Simulation summary

Formula, Space group, Method, Formation enthalpy [eV per atom]
WMoRuNi, Pmmm, PBEsol, -0.02
MgLi₂TiSe₄, I4̄, LDA, -1.13
Sb₃GaP₄, Pm, SevenNet-0 (machine-learned potential), 0.06
Ru₂CuAl, Fm3̄m, HSE06, -0.06
Li₆YLuSb₄, C2/m, r2SCAN+D3(BJ), -0.97
Hf₂Ti₃MoN₆, P3̄m1, PET-MAD-S 1.6 (machine-learned potential), -1.66
Ta₂Si₃C₅, P3m1, MACE-MPA-0 (machine-learned potential), -0.01
Al₇P₄As₃, R3m, PBEsol, -0.51
Sc₂InGaN₄, Pm, SOGGA, -0.98
MgLaAg2Ga2, P-3m1, HSE06, -0.41
BaPd2Ag4, I4/mmm, PET-OMAD-S (machine-learned potential), -0.14
TaIrPtNi, I-4m2, PBEsol, -0.58